Ba3In2O5F2 [I4/mmm]; DFT-r2SCAN (remark: has imaginary modes); frequency of the most unstable phonon mode -53 cm⁻¹; frequency of the highest phonon mode 705 cm⁻¹; highest longitudinal-optic mode frequency at the Brillouin zone centre 705 cm⁻¹